Simulation summary

r2SCAN gives orthorhombic Ta$_{3}$B$_{4}$ (Immm, #71) (at 300 K) (remark: metallic, and in good metals electrons carry most of the heat; the lattice part leaves out scattering by electrons, so may be too high) a κ$_{el}$ at room temperature from the Wiedemann–Franz relation of 76 W m⁻¹ K⁻¹, an a-axis phonon thermal conductivity κ$_{ph}$ of 70 W m⁻¹ K⁻¹, a b-direction phonon thermal conductivity k$_{ph}$ of 57 W m⁻¹ K⁻¹ and a lattice thermal conductivity along the c axis of 45 W m⁻¹ K⁻¹.

r2SCAN predicts that orthorhombic La$_{2}$OS$_{2}$ (Pnma, #62) (at 300 K) has a phonon frequency below which 50% of the heat is carried of 42 cm⁻¹ and a phonon frequency below which 90% of the heat is carried of 114 cm⁻¹.

r2SCAN gives hexagonal Ca$_{3}$GaN$_{3}$ (P6$_{3}$/m, #176) (at 300 K) a median MFP of heat-carrying phonons of 51 nm, a median speed of heat-carrying phonons of 3.9 km/s and a median relaxation time τ of the heat carriers of 13 ps.

r2SCAN+U predicts that Cs4Ni3F10 (Cmce) has a cesium phonon band centre of 68 cm⁻¹, a nickel phonon band centre of 230 cm⁻¹ and a fluorine phonon band centre of 256 cm⁻¹.